{"compound": "H16 O4 P2 Si6", "space_group": "P-1", "method": "rVV10", "formation energy from the elements [eV/atom]": -0.52}